Compound, Space group, System, Method, Remark, Result
Al3Ga2P3As2, R3m, -0.5% (0001) biaxial strain, r²SCAN, -, atomic volume 21.2 Å³/atom
Ga3Al2P2Bi3, R3m, -, MS0, doubtful: it includes the strain energy of another functional's geometry, formation enthalpy -0.14 eV/atom